Computed values

Within r2SCAN meta-GGA, BeS4Zn3 (space group R3m) is found to have an electron density of states mass of 0.23 m_e, an effective density of conduction states at 300 K of 2.8e+18 per cm³, a distance to the next conduction band of 0.94 eV, a hole mass of 0.79 m_e, a hole density of states mass of 1.7 m_e and an effective density of valence states at 300 K of 5.6e+19 per cm³. V3W4Mo (space group P4/mmm) was studied in r2SCAN meta-GGA, where its field gradient Vzz (Mo) equals 0.28 ×10²¹ V/m², its field gradient's asymmetry (Mo) equals 0.00, its quadrupole coupling size (Mo) equals 0.147 MHz and its highest NQR line (Mo) equals 0.044 MHz. MgPtZn2 (space group I4/mmm) was studied in r2SCAN meta-GGA, where its nearest neighbours (Mg–Pt) equals 2.71 Å and its nearest neighbours (Zn–Zn) equals 2.71 Å. ScHf2Zn9 (space group R-3m) was studied in r2SCAN meta-GGA, where its sizes of spin moments (with spin-orbit coupling, Sc) equals 0.17 μB, its sizes of spin moments (with spin-orbit coupling, Hf) equals 0.40 μB and its net spin moment (with spin-orbit coupling) equals 1.70 μB per formula unit. Within r2SCAN meta-GGA, Co2LaRu (space group R-3m) is found to have a net magnetic moment of 0.00 μB/atom. BiLa5Sb4 (space group Immm) was studied in r2SCAN+rVV10, where its formation energy equals -1.48 eV/atom. Ti5AuIn4 (space group P4/mmm) was studied in r2SCAN meta-GGA, where its plasma frequency equals 3.23 eV, its rms Fermi velocity equals 3.66 ×10⁵ m/s, its resistivity times mean free path equals 18.8 ×10⁻¹⁶ Ω m², its lowest plasma frequency equals 0.88 eV, its highest plasma frequency equals 3.90 eV and its resistivity times mean free path along best axis equals 12.9 ×10⁻¹⁶ Ω m². Cr2FePt9 (space group P4/mmm) was studied in r2SCAN meta-GGA, where its bulk modulus equals 243 GPa.